Crystal  Space group  Case  Theory  Remark  Theoretical band gap [eV]
CdZnSi2O6  R3  +4.5% biaxial strain in the (0001) plane  GW (G0W0@PBE)  -  4.27
PbGe4  I-4m2, No. 119  biaxially strained by +2.4% in the (001) plane  DFT-r2SCAN  -  0.00
CdNiF4  P4/mmm, No. 123  -  DFT-r2SCAN  not the ground state  0.00
ScAl5N6  C2/m, No. 12  [010] axis strained uniaxially by +1%  DFT-HSE06  -  3.89